DFT results

DFT (r2SCAN) gives BC₃Sc₃ (Cmcm, orthorhombic) a mean Sc Bader volume of 9.8 Å³, a mean B Bader volume of 4.7 Å³ and a mean C Bader volume of 17.3 Å³.
r²SCAN+rVV10 gives BaCuS₃Sr (Cmcm, orthorhombic) a mean Ba Bader volume of 26.6 Å³, a mean Sr Bader volume of 18.1 Å³, a mean Cu Bader volume of 13.6 Å³ and a mean S Bader volume of 30.8 Å³.
DFT (r2SCAN) predicts that Y2PtSn (P21/m) has a mean Y Bader volume of 16.5 Å³, a mean Pt Bader volume of 32.5 Å³ and a mean Sn Bader volume of 34.9 Å³.
DFT (r2SCAN) gives GeLa₂P₃Rh₄ (P-4m2, tetragonal) a mean La Bader volume of 19.7 Å³, a mean Rh Bader volume of 17.5 Å³, a mean Ge Bader volume of 14.6 Å³ and a mean P Bader volume of 16.4 Å³.